Calculated properties

crystal & space group & system & functional & remark & ΔE‡_diss from H2S(g) (r²SCAN) [eV] \\
\hline
hexagonal Pd2Ge & P-62m & (0001) surface & DFT-r2SCAN & on the Pd3Ge side of (0001), with the saddle 0.32 eV below the gas & 0.00 \\
hexagonal WNiP(11-21) surface & P-62m, No. 189 & - & DFT-r2SCAN & on the NiP side of (11−21), with the saddle 0.96 eV below the gas & 0.00 \\
Fe3Pt2 & I4/mmm & (105) surface & DFT-r2SCAN & on (105), with the saddle 0.31 eV below the gas & 0.00 \\
hexagonal NaPd3B(0001) surface & P6/mmm, No. 191 & - & DFT-r2SCAN & on (0001), with the saddle 0.71 eV below the gas & 0.00 \\
Sr2Pd5Zn4 & Fmmm & (010) surface & DFT-r2SCAN & on (010), with the saddle 0.73 eV below the gas & 0.00 \\
Pd6Au3Ga & P21/m & (31-1) surface & DFT-r2SCAN & on (31−1), with the saddle 0.72 eV below the gas & 0.00 \\